cyclo-CCHCHCHCH adsorption structure on Ir(211) / rev-vdW-DF2 / adsorbate net charge from Bader charge analysis: -0.30 e / ΔΦ upon adsorption (1 adsorbate per 1.09 nm²): -0.70 eV / highest adsorbate normal-mode frequency (harmonic approximation): 3068 1/cm
RhAl in Pm-3m, #221, free-standing (111) nanofilm (thickness 1.8 nm), thickness 21 atomic layers, two Al-terminated surfaces, T = 300 K, I ∥ [10-1] / r2SCAN (remark: not checked against measurements) / G_ball/W: 10.4 G₀/nm / area-specific ballistic conductance G_bal/A: 0.446 ×10¹⁵ S/m² / ballistic conductance per unit area relative to bulk: 1.08 / relative conductivity σ/σ_bulk (constant-τ approximation, same τ for both): 0.798
polar Pca2₁ phase of ZrO2 with 3.12 cat.% Si, stress-free, Zr31SiO64 SQS supercell, one configuration / PBEsol (remark: not checked against measurements) / mean high-frequency relative permittivity: 5.47
NiAl in Pm-3m, #221, Si diffusion via vacancies, occupying the Al lattice site, associated with a missing Al atom / RPBE on r²SCAN geometries (remark: the same calculation in r2SCAN missed its lab check; an upper bound) / Q at fixed vacancy concentration: 1.58 eV
β-Si3N4(0001) surface terminated with 6.0 NH2 and 6.0 NH per nm², band of the antisymmetric Si-C stretch of CH3 bonded to Si (mixed with the rock of CH3 bonded to Si; one mode per cell) at the reacting site after the step N-H* + SiMe3Cl → N-SiMe3* + HCl, slab model with a cell area of 1.5 nm² / rev-vdW-DF2 (remark: the product may have lower forms) / mean bond distance of the stretching bonds: 1.884 angstrom
Si0.5Ge0.5(100)-(2×1), with one H on each dimer atom, etch step H2O2(g) → H2O (near the surface, with no covalent bond to it) + O (on its neighbour Ge and the site's own Si), with the surface's Ge-Si parted (the first reaction of H2O2 near the Si-Ge dimer bond of (*Ge)2(*GeH)SiH), at a site where one Si atom starts bonded to H at 1.49, Ge at 2.38, Ge at 2.39, Ge at 2.44 Å, 1.22 nm² cell / transition-state theory on rev-vdW-DF2//r²SCAN+rVV10 (remark: r2SCAN+rVV10 missed its lab check on barriers; another bond may react more easily; one random arrangement of the alloy) / log10 of the rate in s⁻¹ at which a free site reacts over the barrier with the gas at 1 Torr, 25 °C: -2.6 / log10 of the rate in s⁻¹ at which a free site reacts over the barrier with the gas at 1 Torr, 250 °C: -0.4 / log10 of the rate in s⁻¹ at which a free site reacts over the barrier with the gas at 1 Torr, 600 °C: 1.0 / log10 of the unimolecular rate constant in s⁻¹ at 25 °C, adsorbed state to transition state: 4.1 / log10 of the unimolecular rate constant in s⁻¹ at 250 °C, adsorbed state to transition state: 7.5
Cu in Fm-3m, Ag-Cl pair (Ag on Cu's site and Cl on Cu's site), 108-site supercell, 2.82 Å apart, on lattice sites 2.53 Å apart, sharing no host neighbours / r2SCAN (remark: this method missed its lab check on indium's pairs in Cu and Ag) / binding energy (positive for attraction): 0.117 eV
gaseous Ge2H4, name: digermene / ωB97X-D3(BJ) / Hirshfeld charge on each GeH2 group: 0.00 e
I in place of one Co atom 3.0 Å below the Co/Si-terminated CoSi(100) surface, I relaxes off the site / rev-vdW-DF2 (remark: this method missed its lab check on pure metals; the clean slab may be magnetic; metastable, as a structure with a displaced host atom lies over 1 eV lower) / substitution energy with I referenced to HI(g) − ½ H2(g) and Co to ferromagnetic bulk Co: 6.90 eV
gas-phase reaction Pt(acac)2 → Pt(acac) + acac, acac: acetylacetonate / RPBE//PBE0-D3(BJ) (remark: not checked against measurements) / ΔHr(T = 298 K): 393.7 kJ/mol
thiophene adsorbed on bare W(110), intact molecule, surface coverage 0.88 nm^-2 / vdW-DF2 (remark: at best metastable, as a reacted form is lower in r2SCAN+rVV10) / shortest C_ads–W_surf bond distance: 2.25 angstrom
gaseous HfCl4(NHMe2)⁻, doublet, anion of: tetrachloro(dimethylamine)hafnium / ωB97X-D3(BJ) / shortest distance from the central hafnium atom to a ligand chlorine atom: 2.422 angstrom / max. central atom-ligand distance d(Hf-Cl): 2.490 angstrom / d(Hf–N): 2.440 angstrom / narrowest Cl–Hf–Cl angle: 93 ° / largest Cl–Hf–Cl bond angle: 153 ° / minimum Cl-Hf-N angle: 78 °